Simulation summary

Crystal; System; Functional; Remark; Result
silicon-I; C at an interstitial site paired with a substitutional Al impurity, charge 0, spin 1/2, about C2v symmetry, nucleus: Al with 1 C at 1.88 Å and 2 Si at 2.35 Å, part of the defect, 1.88 Å from the atom with the most spin; DD-PBE0 on HSE06 geometries; the isotropic part lacks core polarization; "isotropic hyperfine parameter a for ²⁷Al -31.2 MHz; ²⁷Al anisotropic hyperfine constant b (A∥ = a + 2b) 0.79 MHz"
the gas-phase ion-pair formation e⁻ + Al(iPr)2 → Al(iPr)⁺ + iPr⁻ + e⁻; -; PBE0-D3(BJ)//ωB97X-D3(BJ); not checked against measurements; thermochemical threshold Eth(0 K) 8.96 eV
sinoite (disilicon dinitride oxide); Al dopant on a Si site, total magnetization (μB): 2 for q = +1, 1 for q = 0; HSE06; -; "mass-weighted displacement ΔQ between charge states +1 and 0 1.26 amu^½ Å; largest single-atom relaxation between charge states +1 and 0 0.12 Å"
Y-doped wurtzite GaN with Y on 33.3% of cation sites; biaxially strained (+3%) (0001) film, single Ga₃₂Y₁₆N₄₈ SQS, coherent polarization reversal through the layered hexagonal phase; PBEsol; "the same calculation in r2SCAN+rVV10 missed its lab check; real films switch at far lower fields"; "intrinsic coercive field from the maximum slope of the switching path, forward 19.1 MV/cm; homogeneous-switching coercive field from the path's steepest slope, backward 19.2 MV/cm"
amorphous In-Ga-Zn oxide (In:Ga:Zn = 2:1:2); In atom (bonded to 5 O at 2.04 to 2.30 Å), defect-free, quenched sample 2; HSE06 on r2SCAN geometries; "such values missed their lab check, which had only other elements; a learned potential made the glass"; quadrupole coupling constant C_Q of ¹¹⁵In -259 MHz
amorphous Si₃N₄ with surface densities of 4.3 NH₂ and 4.3 NH per nm²; reaction N-H* + Ru(EtCp)(NC4H4) → N-Ru(NC4H4)* + EtCpH (Ru(EtCp)(NC4H4) = (ethylcyclopentadienyl)(pyrrolyl)ruthenium), supercell area of 1.16 nm²; ωB97M-V//r2SCAN+rVV10; "r2SCAN+rVV10 missed its lab check on barriers; its edge-sharing tetrahedra may be unusually reactive; one patch of a glass that a learned potential made; the slab has a lower form"; "reaction barrier from the adsorbed state 2.54 eV; ΔE‡ relative to the separated reactants 1.48 eV"
Ru(0001) (clean surface); "Si atom (in C3H9Si; bonded to 3 C, and to 3 Ru of the surface) of reacted SiMe3Cl (split into C3H9Si (on Ru) and Cl (on Ru)), at a coverage of 0.99/nm²"; RPBE ΔSCF on r2SCAN+rVV10 geometries; "its lab check passed, but had no case like this; other products may be lower"; binding energy of the Si 2p3/2 photoemission line (zero at the Fermi level, calibrated using one measured line) 99.69 eV
the reaction cyclo[CH2CH2CH2CH2CHCH]* → cyclo[CH2CH2CH2CHCHCH]* + H* on Co(0001); -; RPBE//rev-vdW-DF2; the reactant is unbound in this method, so this means little; Ea from the adsorbed reactant 0.37 eV
aqueous oxidation of the Si-Si bond of Si(SiH3)(PH2)(OH)-SiH3 (a cluster model of silicon with phosphorus) by HO2⁻; 3 additional explicit water molecules, 1 M etchant, stepwise oxidation; ωB97M-V/SMD//B3LYP-D4; this method missed its lab check; "free energy of the pre-reaction complex with respect to the isolated reactants at 25 °C -16.1 kJ mol⁻¹; relative Gibbs energy of TS1 (Si-O formation, 25 °C, separated reactants taken as zero) 17.0 kJ mol⁻¹; Gibbs energy of the addition intermediate at 25 °C measured from the isolated reactants -4.5 kJ mol⁻¹; ΔG(25 °C) for separated reactants → TS2 (Si–Si and O–O cleavage with Si–O formation and H transfer) 20.2 kJ mol⁻¹; ΔG of the product complex vs. separated reactants (25 °C) -542.0 kJ mol⁻¹"
amorphous In-Ga-Zn oxide (In:Ga:Zn = 1:3:2); "O atom (neighbours Ga at 1.83 Å (which has 4 O), In at 2.16 Å (5 O), In at 2.30 Å (5 O), In at 2.55 Å (4 O); 2.75 Å from the defect) at an O vacancy holding one H (charge -1; as H on metal; the missing O was bonded to 2 In, 1 Ga and 1 Zn; nearest metals Ga at 1.8 Å, In at 1.9 Å, Zn at 2.6 Å, In at 3.0 Å and Ga at 3.6 Å)"; LAK on r2SCAN geometries; "such values missed their lab check; a learned potential made the glass; it may ionize in a larger cell; metals trap two of the electrons, and in HSE06 such forms are almost never as stable as charge +1"; "¹⁷O NMR quadrupolar coupling parameter C_Q -2.56 MHz; EFG tensor asymmetry 0.61"
gaseous Ti(MeCp)Cl3; name: trichloro(methylcyclopentadienyl)titanium; ωB97M-V//ωB97X-D3(BJ); -; "Ti 3d weight in the excess-electron MO of the relaxed anion 74 %; Cl 3p weight in the excess-electron MO of the relaxed anion 15 %; C 2p weight in the excess-electron MO of the relaxed anion 4 %; fraction of the relaxed anion's excess-electron orbital outside the occupied free-atom shells 7 %; √⟨r²⟩ of the excess-electron orbital at the anion's equilibrium structure 1.4 Å"
gaseous Hthd; name: 2,2,6,6-tetramethyl-3,5-heptanedione (enol); r2SCAN-D4//ωB97X-D3(BJ); "this method's mean absolute error is over its lab check's limit; more diffuse functions might bind the anion more; the ion is at best metastable; a dipole-bound anion wouldn't show in this basis"; adiabatic EA 0.20 eV
attack of H₃PO₄(aq) that breaks the Si–N bond of SiF₃-N(SiH₃)₂ (a cluster representing silicon nitride); with 3 extra explicit water molecules and 1 M etchant, via an associative route; PBE0-D3(BJ)/SMD//B3LYP-D4; this method missed its lab check; ΔG of the product complex vs. separated reactants (25 °C) -11.4 kJ mol⁻¹
pristine NiAl (110) facet; "surface Al atom (bonded to 6 Ni and 2 Al, and to N of the adsorbate; 0.2 Å above the adsorbate-free surface's top heavy atom) beside intact adsorbed HNEtMe, at a coverage of 1.08/nm²"; PBEsol ΔSCF on r2SCAN+rVV10 geometries; its lab check passed, but had no case like this; Al 2p3/2 core-level shift with respect to the substrate line 0.29 eV
dissociative electron capture by gaseous SnH₂(C₂H₄) to give SnH(C₂H₄)⁻ and atomic hydrogen; -; ωB97M-V//ωB97X-D3(BJ); not checked against measurements; thermochemical threshold Eth(0 K) 1.33 eV
bare Cu(111) slab; full inhibitor layer of 1,3-diisopropylimidazol-2-ylidene (bound by IiPr → IiPr*), in-plane cell area 1.48 nm², areal density of 1.3 molecules/nm²; r2SCAN+rVV10; this method missed its lab check on layers' densities and losses; "mean ΔE_rxn per molecule -2.21 eV; adsorption reaction energy of the weakest-bound molecule in the layer (negative = exothermic) -2.13 eV"
bare W(110) slab; "reaction Hf(NMe2)4 → Hf(NMe2)3* + NMe2* (Hf(NMe2)4 = tetrakis(dimethylamido)hafnium) at a full inhibitor layer of methanethiol (bound by MeSH → CH3S* + ½ H2; 8.1 per nm²), less one molecule per cell,, supercell area of 1.48 nm²"; optB88-vdW//r2SCAN+rVV10; "not checked against measurements; a higher saddle may lie on the way; an unconfirmed saddle; the inhibitors move aside, over an unknown barrier; the reference layer relaxed to a lower form"; "ΔE‡ relative to the separated reactants 2.80 eV; reaction barrier from the adsorbed state 3.77 eV; shift of the transition-state energy by the inhibitor, inhibited less uninhibited surface, each at its best site 5.76 eV"
amorphous In-Ga-Zn-O (In:Ga:Zn = 2:1:3); "O atom (neighbours In at 2.00 Å (which has 6 O), In at 2.10 Å (6 O), In at 2.10 Å (5 O); 3.4 Å from the defect) at an O vacancy (charge 0; the missing O was bonded to 2 In and 2 Zn; nearest metals Zn at 1.6 Å, In at 1.7 Å, In at 2.4 Å, Zn at 2.4 Å and Zn at 3.7 Å)"; LAK ΔSCF on r2SCAN geometries; "not checked against measurements; a learned potential made the glass"; oxygen 1s core-level binding energy minus its mean value in the film without defects -0.59 eV
aqueous oxidation of the Si-Si bond of SiF-Si at a corner of a ten-atom cage cut from silicon and capped with H, as on a (111) face (a cluster model of silicon) by H2O2; 3 additional explicit water molecules, 1 M etchant, stepwise oxidation; LC-ωPBE-D3(BJ)/SMD//B3LYP-D4; "this method missed its lab check; in ωB97M-V/SMD it lies below a neighboring minimum, so is no barrier from that side"; free energy of TS1 (Si–O formation with H transfer) relative to the isolated reactants at 25 °C 67.6 kJ mol⁻¹
gas-phase reaction Ru(MeCp)(dmpd) → Ru(dmpd) + MeCp; dmpd: 2,4-dimethylpentadienyl; PBE0-D3(BJ); -; "shortest Ru-C distance to the leaving ligand in the reactant 2.165 Å; max. Ru-C bond length, leaving ligand in reactant 2.233 Å; total Mayer-Wiberg bond order to the leaving ligand 1.51; Bader charge of the leaving ligand in the reactant -0.28 e; vertical bond dissociation energy, electronic energy only 565 kJ mol⁻¹"
amorphous In-Zn mixed oxide with a molar In-to-Zn ratio of 1:3; "Zn atom (bonded to 5 O; 2.54 Å from the defect) at an O vacancy holding two H (charge +2; as one H on metal and a hydroxyl; the missing O was bonded to 1 In and 3 Zn; nearest metals Zn at 2.0 Å, Zn at 2.3 Å, Zn at 2.4 Å, In at 2.4 Å and Zn at 3.2 Å)"; r2SCAN; "such values missed their lab check; a learned potential made the glass"; "C_Q (e²qQ/h) of ⁶⁷Zn 9.8 MHz; EFG tensor asymmetry 0.52"
gas-phase ion-pair formation e⁻ + GaMe2(NSi2H6) → GaMe(NSi2H6)⁺ + CH3⁻ + e⁻; -; PBE0-D3(BJ)//ωB97X-D3(BJ); not checked against measurements; thermochemical threshold Eth(0 K) 9.47 eV
amorphous SiO2 with 4.1 OH per nm²; "reaction O-H* + (O)2HfCl2* → (O)3HfCl* + HCl (later ligand exchange; following O-H* + HfCl4 → O-HfCl3* + HCl and then O-H* + O-HfCl3* → (O)2HfCl2* + HCl; the grafted Hf is bonded to two O and one OH of the surface), 1.45 nm² cell"; r2SCAN+rVV10; one patch of a glass that a learned potential made; "R(H-Cl) in the transition-state geometry, new bond 1.30 Å; transition-state interatomic distance of the O–H bond broken in the reaction 2.10 Å; transition-state interatomic distance of the Hf–Cl bond broken in the reaction 2.87 Å; lower bound on the TS imaginary frequency 43 cm-1"
single Ti adatom on the Ag(111) surface; -; RPBE; the same calculation in r2SCAN+rVV10 missed its lab check on barriers; Ea for hopping along the fast-diffusion direction 0.016 eV